DFT results

With r2SCAN on r2SCAN+rVV10 geometries, we obtain for a Sb atom (in Cl2Sb; bonded to 2 Cl, and to O of the surface) of the adsorbed product of the step O-H* + SbCl3 → O-SbCl2* + HCl on hydroxylated α-Al₂O₃(0001) termination with 15.3 μ-OH/nm² (adsorption density 0.73 nm⁻²) (remark: the product may have lower forms) a Bader charge of Sb (ground state) of 1.80 e. With r2SCAN meta-GGA, we obtain for the Sb_Ti defect in TiSi₂ (Cmcm) a Bader charge of Sb of 0.27 e, a magnetic moment of Sb of 0 μB, a relaxation volume of 19.7 Å³ and a shortest Sb-Si distance of 2.64 Å. With r2SCAN meta-GGA, we obtain for interstitial Sb diffusion in TaC (Fm3̄m) a Bader charge of Sb (at the transition state) of 0.62 e, a magnetic moment of Sb (at the transition state) of 0 μB, a relaxation volume (at the transition state) of 33.8 Å³, a shortest Sb-C distance (at the transition state) of 2.05 Å and a shortest Sb-Ta distance (at the transition state) of 2.42 Å. With r2SCAN meta-GGA, we obtain for the Ga_Sb-Hᵢ associate in cubic GaSb (in the q = -1 charge state) a Bader charge of Sb (mean over 3 atoms 4.7 Å from the defect's centre) of -0.33 e.